Computed values

YScIn2Al2N6 [P3m1], -0.5% [0001] uniaxial strain / DFT (PBEsol) / lattice constant a 3.180 Å / lattice constant c 15.33 Å / density 6.205 g/cm³ / mean distance to the nearest neighbour 2.202 Å / shortest distance from Y to its first shell of neighbours 2.319 Å / longest distance from Y to its first shell of neighbours 2.325 Å
hcp tungsten / DFT (PBEsol) / density of states within about 0.2 eV of the Fermi level 0.991 states/eV per atom
PdNiIn3 [P3m1], uniaxial strain ∥ [0001]: +1.5%, transverse dimensions constant / DFT (PBEsol) (remark: doubtful) / energy relative to the unstrained cell 2.512 meV/atom
GaBP2 [R3m], (0001) biaxial strain, ε∥ = -4.5%, ε⊥ = 0 / DFT (PBEsol) (remark: without LO-TO splitting) / highest zone-center phonon 752 cm⁻¹